Computed values

DD-PBE0 on HSE06 geometries run on c-indium sesquioxide, N–N defect pair (N_{O}–N_{O}), charge +3, spin 1/2, about C1 symmetry, nucleus: In with 5 O at 2.09 to 2.18 Å, 3.58 Å from the atom with the most spin (remark: the isotropic part lacks core polarization) finished: isotropic ¹¹⁵In hyperfine coupling a = 9.91 MHz, axial ¹¹⁵In hyperfine coupling b (A∥ = a + 2b) = 1.77 MHz